DFT results

[SG4] AgNi5Se8 (space group I-4m2), neutral antisite Se on the Ni sublattice (4-fold site), 28-atom cell: DOS within ~0.4 eV of E_F = 0.590 states/eV per atom
[HISS] PdNi2Sn4 (space group R-3m), (10-11) facet, 10.6 Å film (remark: doubtful: it includes the strain energy of another functional's geometry): E_surf = 1.0 J/m2
[PBEsol] LiCrCoIO6 (space group R3): ρ = 5.631 g/cm^3, nearest-neighbor distance averaged over all atoms = 1.954 Å, cell length a = 5.188 Å, c-axis length = 12.93 Å, mean Co–neighbor distance (6 nearest neighbors) = 1.918 Å, mean Cr–neighbor distance (6 nearest neighbors) = 1.955 Å
[r2SCAN+D3(BJ)] RhPoBr (space group C2/m), sheet, 3 layers: cleaving energy = 0.4 J/m2
[PBEsol] TiPt2Al4 (space group R-3m): bulk elastic modulus = 155 GPa
[LDA] Cr2MoAu12 (space group I4/m): DOS within ~0.4 eV of E_F = 0.676 states/eV per atom, spin polarization near E_F = 46.94 %, largest on-site spin moment = 3.461 μ_B
[r2SCAN+SOC] Ti8SiC3 (space group R-3m), Ta-on-Ti substitution (3-fold site), 1 in 16: DOS within ~0.4 eV of E_F = 0.666 states/eV per atom
[r2SCAN+SOC] Ta5GaSi2 (space group Fmmm), Sn-on-Ga substitution, 1 in 4 (remark: doubtful: it includes the strain energy of another functional's geometry): substitution energy E_sub = 1.1 eV